Calculated properties

[HSE06] In2AgSr (space group R-3m, No. 166), (11-20) surface plane, slab thickness = 9.3 Å: work function = 3.63 eV
[LDA] Y3Co2 (space group P-3m1), (10-11) surface, 9.8 Å film: work function = 3.18 eV